Calculated properties

| crystal | space group | case | method | remark | result |
|---|---|---|---|---|---|
| CuMnO2 | P-1 | -2% uniaxial strain along [100] | hybrid DFT (HSE06) | - | d_max from Mn to its first coordination shell 1.913 Å; average transverse strain 0.530 % |
| Nb₄Mn₃Fe | Pmmm | biaxially strained by -0.8% in the (010) plane | DFT (PBEsol) | - | d_max from Mn to its first coordination shell 2.630 Å; perpendicular strain ε⊥ along the (010) normal 0.868 % |
| Mn3Pt4Ni | Cmmm | +2.4% uniaxial strain along [100] | DFT (PBEsol) | - | d_max from Mn to its first coordination shell 2.709 Å; average transverse strain -0.748 % |
| Mg₂MnSe₃ | Imm2 | at 2 GPa | DFT (PBEsol) | - | d_max from Mn to its first coordination shell 2.488 Å; relative change in volume ΔV/V0 -3.594 % |
| MnFe | Cmmm | - | DFT (PBEsol) | doubtful | d_max from Mn to its first coordination shell 2.475 Å |
| Mn₂Ir | C2/m | at 3 GPa | DFT (r2SCAN) | - | d_max from Mn to its first coordination shell 2.725 Å; relative change in volume ΔV/V0 -0.912 % |
| MnPt₂Co₃ | C2/m | ε_[010] = +0.75%, uniaxial | DFT (PBEsol) | - | d_max from Mn to its first coordination shell 2.625 Å; average transverse strain -0.273 % |
| Mn₂Fe₂Pd₃ | Imm2 | - | DFT (PBEsol) | doubtful | d_max from Mn to its first coordination shell 2.976 Å |
| Mn₂Co₃Si | Cmmm | - | DFT (PBEsol) | - | d_max from Mn to its first coordination shell 2.798 Å |
| Mg2Mn2S3Se | Cm | +1% uniaxial strain along [001] | hybrid DFT (HSE06) | - | d_max from Mn to its first coordination shell 2.534 Å; average transverse strain -0.329 % |
| TaMnIr₂ | Pmmm | - | DFT (PBEsol) | not the ground state | d_max from Mn to its first coordination shell 2.746 Å |
| Fe₂Mn | C2/m | ε_[010] = +3%, uniaxial | DFT (PBEsol) | - | d_max from Mn to its first coordination shell 2.491 Å; average transverse strain -0.971 % |